DFT results

crystal  system  method  remark  axial ⁹¹Zr hyperfine coupling b (A∥ = a + 2b) [MHz]
m-zirconia  oxygen monovacancy paired with hydrogen in an interstitial position, charge -2, spin 1/2, on the O site with 4 Zr at a mean 2.21 Å, about C1 symmetry, nucleus: Zr with 6 O at 2.08 to 2.27 Å, 3.44 Å from the atom with the most spin  DD-PBE0 on HSE06 geometries  hardly checked against measurements for such a metal; the orbital term is left out, and may be large; the isotropic part lacks core polarization  -6.41